First-principles data

| Compound | Space group | Method | Lowest zone-center optical phonon frequency (negative if imaginary) [cm⁻¹] |
|---|---|---|---|
| C4Ti8Zn | I4/m | PET-OMAD-S (machine-learned potential) | 72.95 |